{"compound": "O2 as a molecular interstitial in a low-density model of amorphous InGaZnO4 at 5.24 g/cm³", "system": "at a void-edge site hosting molecular O2 (S = 1) at q = 0, neither O coordinated to a metal", "method": "DD-PBE0", "remark": "a learned potential made the glass; not checked against measurements, and a related check on crystals missed; one site in one model; includes a lasting rearrangement of the glass", "(0/-2) charge transition level below the CBM [eV]": 1.18, "(0/-1) charge transition level below the CBM [eV]": 0.89, "(-1/-2) charge transition level below the CBM [eV]": 1.47}